Hartree-Fock run on In2Ga2AsSb3 (space group P3m1) finished: V/N = 31.6 A^3/atom
HSE12s run on YV2Al4 (space group I4/mmm, tetragonal) finished: calculated electronic band gap = 0.00 eV
r2SCAN run on Ta6O (space group C2/m, monoclinic) finished: d_min(O–first shell) = 2.056 Å, distance from oxygen to the furthest atom in its first coordination sphere = 2.260 Å
rVV10 run on Bi2STeCl2 (space group P3m1, trigonal), +2% uniaxial strain along [0001] (remark: without LO-TO splitting) finished: highest Γ-point phonon frequency = 238 1/cm